{"compound": "beta-trilithium tantalate", "system": "Ge substituting for Ta (GeTa), site fraction 1/4", "method": "vdW-DF2", "remark": "doubtful: it includes the strain energy of another functional's geometry", "substitution energy E_sub [eV]": 7.64}
{"compound": "C15 TiCo2", "space_group": "Fd-3m", "system": "Hf substituting for Ti (HfTi), site fraction 1/8", "method": "HSE", "substitution energy E_sub [eV]": -0.19}